DFT results

Sn3 Sr1 Te4 (P4/mmm, no. 123) by r2SCAN+rVV10 => electron DOS mass mde 0.40 mₑ, NC (300 K) 6.4e+18 cm⁻³, energy separation between the two lowest conduction bands 0.00 eV, hole mass 0.062 mₑ, valence-band density-of-states effective mass 0.092 mₑ, effective valence band density of states (300 K) 7e+17 cm⁻³
Ca1 Mn1 Se2 (R-3m, no. 166) by r²SCAN => electron DOS mass mde 1.4 mₑ, NC (300 K) 4.4e+19 cm⁻³, spacing of the two lowest conduction bands in the spin channel of the CBM 0.00 eV, hole mass 0.89 mₑ, valence-band density-of-states effective mass 1.9 mₑ, effective valence band density of states (300 K) 6.5e+19 cm⁻³
Mg3CrN3 (P63/mmc) by r²SCAN => electron DOS mass mde 3.3 mₑ, NC (300 K) 1.5e+20 cm⁻³, spacing of the two lowest conduction bands in the spin channel of the CBM 0.59 eV, hole mass 7.9 mₑ, valence-band density-of-states effective mass 13 mₑ, effective valence band density of states (300 K) 1.2e+21 cm⁻³
Rb2 S8 Sn1 U3 (R3m, no. 160) by r2SCAN+rVV10 => electron DOS mass mde 5.4 mₑ, NC (300 K) 3.1e+20 cm⁻³, spacing of the two lowest conduction bands in the spin channel of the CBM 0.04 eV, E_CBM(opposite spin) − E_CBM 0.67 eV, hole mass 11 mₑ, valence-band density-of-states effective mass 7.7 mₑ
C18H32CuN2O8P2 (P-1, no. 2) by r2SCAN+rVV10 => electron DOS mass mde 7.7 mₑ, NC (300 K) 5.3e+20 cm⁻³, spacing of the two lowest conduction bands in the spin channel of the CBM 0.18 eV, E_CBM(opposite spin) − E_CBM 0.20 eV, valence-band density-of-states effective mass 12 mₑ, effective valence band density of states (300 K) 1e+21 cm⁻³
Cl6 Li1 Sc2 (R3, no. 146) by r²SCAN => electron DOS mass mde 11 mₑ, NC (300 K) 8.9e+20 cm⁻³, spacing of the two lowest conduction bands in the spin channel of the CBM 0.03 eV, E_CBM(opposite spin) − E_CBM 0.07 eV, hole mass 2.9 mₑ, valence-band density-of-states effective mass 2.5 mₑ
Cs2RbAgCl4 (Cmcm) by r2SCAN+rVV10 => electron DOS mass mde 0.55 mₑ, NC (300 K) 1e+19 cm⁻³, energy separation between the two lowest conduction bands 0.18 eV, hole mass 15 mₑ, valence-band density-of-states effective mass 12 mₑ, effective valence band density of states (300 K) 9.9e+20 cm⁻³
C10H12CdN10O12 (P-1, no. 2) by r2SCAN+rVV10 => electron DOS mass mde 11 mₑ, NC (300 K) 8.7e+20 cm⁻³, energy separation between the two lowest conduction bands 0.02 eV, hole mass 4.6 mₑ, valence-band density-of-states effective mass 7.1 mₑ, effective valence band density of states (300 K) 4.8e+20 cm⁻³
Ge1 O8 P2 Sr1 (C2/m, no. 12) by r²SCAN => electron DOS mass mde 0.66 mₑ, NC (300 K) 1.4e+19 cm⁻³, energy separation between the two lowest conduction bands 1.77 eV, hole mass 2.1 mₑ, valence-band density-of-states effective mass 3.5 mₑ, effective valence band density of states (300 K) 1.6e+20 cm⁻³
Ca1 F6 Rb1 Zn1 (Imma, no. 74) by r²SCAN => electron DOS mass mde 11 mₑ, NC (300 K) 9.4e+20 cm⁻³, hole mass 2.9 mₑ, valence-band density-of-states effective mass 3.5 mₑ, effective valence band density of states (300 K) 1.6e+20 cm⁻³, energy separation to the next valence band of the same spin 0.32 eV
Br2 Zr1 (R3m, no. 160) by r2SCAN+rVV10 => electron DOS mass mde 2.2 mₑ, NC (300 K) 8.3e+19 cm⁻³, energy separation between the two lowest conduction bands 0.71 eV, hole mass 0.68 mₑ, valence-band density-of-states effective mass 3.1 mₑ, effective valence band density of states (300 K) 1.4e+20 cm⁻³
Ba2 S4 Zr1 (Pnma, no. 62) by r2SCAN+rVV10 => electron DOS mass mde 0.59 mₑ, NC (300 K) 1.1e+19 cm⁻³, energy separation between the two lowest conduction bands 0.37 eV, hole mass 1.4 mₑ, valence-band density-of-states effective mass 2.3 mₑ, effective valence band density of states (300 K) 8.7e+19 cm⁻³
Ba4In2Te2S5 (P4/mbm) by r2SCAN+rVV10 => electron DOS mass mde 4.5 mₑ, NC (300 K) 2.4e+20 cm⁻³, energy separation between the two lowest conduction bands 0.00 eV, hole mass 0.85 mₑ, valence-band density-of-states effective mass 2.4 mₑ, effective valence band density of states (300 K) 9.3e+19 cm⁻³
Ca1 Na2 S4 U1 (I-4m2, no. 119) by r²SCAN => electron DOS mass mde 5.3 mₑ, NC (300 K) 3.1e+20 cm⁻³, spacing of the two lowest conduction bands in the spin channel of the CBM 0.06 eV, hole mass 4.8 mₑ, valence-band density-of-states effective mass 5.8 mₑ, effective valence band density of states (300 K) 3.5e+20 cm⁻³
As2 Ba2 O1 Sr2 (I4/mmm, no. 139) by r2SCAN+rVV10 => electron DOS mass mde 0.32 mₑ, NC (300 K) 4.6e+18 cm⁻³, energy separation between the two lowest conduction bands 1.29 eV, hole mass 0.38 mₑ, valence-band density-of-states effective mass 0.86 mₑ, effective valence band density of states (300 K) 2e+19 cm⁻³
RbKSn2Bi2 (P3m1) by r2SCAN+rVV10 => electron DOS mass mde 0.24 mₑ, NC (300 K) 2.9e+18 cm⁻³, energy separation between the two lowest conduction bands 0.41 eV, hole mass 0.20 mₑ, valence-band density-of-states effective mass 0.68 mₑ, effective valence band density of states (300 K) 1.4e+19 cm⁻³
Ba2 P4 Rb4 Sn1 (Cc, no. 9) by r2SCAN+rVV10 => electron DOS mass mde 0.29 mₑ, NC (300 K) 4e+18 cm⁻³, energy separation between the two lowest conduction bands 0.88 eV, hole mass 2.0 mₑ, valence-band density-of-states effective mass 2.0 mₑ, effective valence band density of states (300 K) 7e+19 cm⁻³
Bi2 Cr1 Se6 Tl3 (C2/m, no. 12) by r2SCAN+rVV10 => electron DOS mass mde 0.60 mₑ, NC (300 K) 1.2e+19 cm⁻³, spacing of the two lowest conduction bands in the spin channel of the CBM 0.18 eV, E_CBM(opposite spin) − E_CBM 0.38 eV, hole mass 0.58 mₑ, valence-band density-of-states effective mass 0.50 mₑ
Sr3Sc2(SeO3)6 (R-3c) by r²SCAN => electron DOS mass mde 6.2 mₑ, NC (300 K) 3.9e+20 cm⁻³, energy separation between the two lowest conduction bands 0.00 eV, hole mass 24 mₑ, valence-band density-of-states effective mass 17 mₑ, effective valence band density of states (300 K) 1.8e+21 cm⁻³
Er1 Sc2 Se6 Tl3 (C2/m, no. 12) by r2SCAN+rVV10 => electron DOS mass mde 3.7 mₑ, NC (300 K) 1.8e+20 cm⁻³, energy separation between the two lowest conduction bands 0.01 eV, hole mass 0.27 mₑ, valence-band density-of-states effective mass 0.32 mₑ, effective valence band density of states (300 K) 4.5e+18 cm⁻³
Lu1 O7 Si2 Y1 (C2, no. 5) by r²SCAN => electron DOS mass mde 0.52 mₑ, NC (300 K) 9.5e+18 cm⁻³, energy separation between the two lowest conduction bands 1.07 eV, hole mass 3.3 mₑ, valence-band density-of-states effective mass 4.0 mₑ, effective valence band density of states (300 K) 2e+20 cm⁻³
CH3NH3AsO2·H2O (P2_1, no. 4) by r2SCAN+rVV10 => electron DOS mass mde 3.6 mₑ, NC (300 K) 1.7e+20 cm⁻³, energy separation between the two lowest conduction bands 0.56 eV, hole mass 2.0 mₑ, valence-band density-of-states effective mass 3.0 mₑ, effective valence band density of states (300 K) 1.3e+20 cm⁻³
Al2 Br8 Cd1 (C2/m, no. 12) by r2SCAN+rVV10 => electron DOS mass mde 0.63 mₑ, NC (300 K) 1.2e+19 cm⁻³, energy separation between the two lowest conduction bands 1.18 eV, hole mass 3.0 mₑ, valence-band density-of-states effective mass 3.2 mₑ, effective valence band density of states (300 K) 1.5e+20 cm⁻³
F6 Na2 Te1 (P-31m, no. 162) by r²SCAN => electron DOS mass mde 1.3 mₑ, NC (300 K) 3.5e+19 cm⁻³, energy separation between the two lowest conduction bands 0.80 eV, hole mass 3.7 mₑ, valence-band density-of-states effective mass 6.1 mₑ, effective valence band density of states (300 K) 3.8e+20 cm⁻³